rhombohedral Fe2Ni2Al (No. 166)
functional: r²SCAN
density of states within about 0.2 eV of the Fermi level: 0.797 states/eV per atom
spin polarisation near the Fermi level: -61.90 %
largest spin moment on one atom: 2.851 μB

orthorhombic Sc2S2Se (No. 71)
functional: HSE06
lowest optical phonon at the zone centre (negative if imaginary): 74.04 cm⁻¹

B5N4As (I-4)
functional: LDA
volume: 7.0 Å³ per atom

RuPt (Pmmn)
functional: AM05
volume: 14.0 Å³ per atom

rhombohedral Ge2InSbSe5 (No. 160)
functional: rVV10
remark: doubtful: differences from other cells or methods may come from unequal k-meshes, smearings or other settings
lowest optical phonon at the zone centre (negative if imaginary): 19.18 cm⁻¹

orthorhombic Co3MoN4 (No. 31)
functional: optB86b-vdW
density of states within about 0.4 eV of the Fermi level: 0.627 states/eV per atom

trigonal Hg3Zn3S5Se (No. 156)
functional: PBE0
calculated band gap: 2.03 eV

La2LuScO6 (P-6m2)
functional: r2SCAN+D3(BJ)-ATM
volume: 19.2 Å³ per atom

orthorhombic Co2Al2PbSi (No. 74), at the lattice parameters of Co2Al2SiGe
functional: PBEsol+DMFT
calculated band gap: 0.00 eV

ε-InSe (P-6m2), at 6 GPa
functional: PET-OMAD-S+D3(BJ) (machine-learned potential)
volume: 24.3 Å³ per atom

rhombohedral Mg2Zn2S3Te (No. 160), (0001) plane strained biaxially by +1.5%, remaining dimensions unchanged
functional: HSE06
calculated band gap: 1.26 eV

cubic perovskite barium metasilicate
functional: MS-PBEl
volume: 11.1 Å³ per atom

orthorhombic MgO (magnesium monoxide) (No. 36)
functional: LDA
calculated band gap: 3.54 eV
experiment: MgO (rock-salt, Fm-3m): band gap = 7.8 eV (approximate)

orthorhombic AgBiSF2 (No. 63)
functional: LDA
hole mass (harmonic mean over directions): 1.394 m_e

rhombohedral Ga5PAs3Sb (No. 160)
functional: LAK
remark: doubtful: it includes the strain energy of another functional's geometry
energy of formation: -0.41 eV per atom

monoclinic Mg4Zn2S4TeSe (No. 8), +1.5% shear, axes [001] and [010]
functional: HSE06
calculated band gap: 3.51 eV